Simulation summary

Task: estimate the PET-MAD-S 1.6 (machine-learned potential) result for O4 W1 Zn2 (C2/c, No. 15).
Answer: cell volume per atom 13 Å³ per atom

Task: estimate the r²SCAN result for O1 Sn1 Ti3 (Cmcm, No. 63).
Answer: cell volume per atom 15 Å³ per atom